Computed values

clean Ru(0001), bis(ethylcyclopentadienyl)ruthenium adsorbed on a full inhibitor layer of benzoic acid (bound by PhCOOH → C7H5O2* + ½ H2; 1.9 per nm²), less one molecule per cell,, surface cell area 1.57 nm² by r²SCAN+rVV10 (remark: the inhibitors move aside, over an unknown barrier) => shortest distance from the molecule's C to the surface's Ru 2.12 Å, shortest distance from the molecule's Ru to the surface's Ru 2.56 Å, height of the precursor's Ru above the undisturbed layer's top heavy atom 0.0 Å, net Bader charge of the adsorbed molecule -0.25 e